PBEsol gives WTi [No. 65] (shear strain of +2.4% between the [010] and [100] directions) a lowest optical phonon frequency at Γ (imaginary shown as negative) of 153.1 cm-1.
MACE-MPA-0 (machine-learned potential) predicts that Ti2NBr [Pmm2] has a lowest optical phonon frequency at Γ (imaginary shown as negative) of 66.39 cm-1.
SevenNet-0 (machine-learned potential) gives LaYAl2O6 [I-42m] a lowest optical phonon frequency at Γ (imaginary shown as negative) of -117.2 cm-1.
MACE-MPA-0+D3(BJ) (machine-learned potential) predicts that RbBH₈O₇ [No. 2] has a lowest optical phonon frequency at Γ (imaginary shown as negative) of 28.50 cm-1.